VRh5 [Cmmm] by DFT (PBEsol) -> D(E) averaged from about 0.2 eV below to about 0.2 eV above E<sub>F</sub> 0.793 states/eV per atom, isotropic shear modulus μ (Hill approximation) 166.8 GPa, Young's modulus (Voigt–Reuss–Hill average) 419.3 GPa, Poisson's ratio (Hill) 0.257, speed of sound (longitudinal, polycrystalline) 6.590 km s⁻¹, speed of sound (shear waves, polycrystal) 3.770 km s⁻¹